Computed values

amorphous In-Ga-Zn oxide (In:Ga:Zn = 3:1:1), In atom (bonded to 6 O; 3.75 Å from the defect) at interstitial H (charge -1; as H on metal; nearest metals Zn at 1.9 Å, In at 1.9 Å, In at 2.1 Å, In at 3.1 Å and In at 3.2 Å)
functional: r²SCAN
remark: such values missed their lab check, which had only other elements; a learned potential made the glass; usually not the lowest form at this charge; includes a lasting rearrangement of the glass
nuclear quadrupole interaction constant C_Q(¹¹⁵In): 230 MHz
quadrupolar asymmetry parameter η_Q: 0.86

Si_Ni in NiAl(100) (Al-terminated, site depth 1.4 Å)
functional: RPBE on rescaled rev-vdW-DF2 geometries
remark: the same calculation in rev-vdW-DF2 missed its lab check on pure metals; the clean slab may be magnetic; metastable, as the impurity lies over 1 eV lower away from the site
Si_Ni defect formation energy (μ_Si from solid Si, μ_Ni from ferromagnetic bulk Ni): 1.82 eV

α-quartz SiO2(0001) with 9.7 × 10¹⁴ F atoms/cm², etch step (*O)SiF3 + CH3F(g) → *OCH3 + SiF4(g) (CH3F breaking the last Si-O back bond; once the site has reacted with 1 HF), simulation box with 1.44 nm² in-plane area
functional: rev-vdW-DF2//r²SCAN+rVV10
remark: not checked against measurements; other bonds change too
ΔE_rxn with reactants and products at infinite separation: -0.23 eV
reaction energy from separated reactants to adsorbed products: -0.38 eV
energy required to desorb the volatile reaction product: 0.15 eV

Gd-doped m-HfO2 (P21/c), 6.25 cat% Gd, with 1.56% compensating O vacancies, film constrained in plane to the (111) net of the polar phase, biaxially strained by +1%, own lowest-energy orientation, alloy modeled by one Hf30Gd2O63 SQS
functional: HSE06 on r²SCAN+rVV10 geometries
remark: not checked against measurements; the monoclinic phase is strongly distorted; 4f levels left out
calculated bandgap (counting any defect levels): 5.60 eV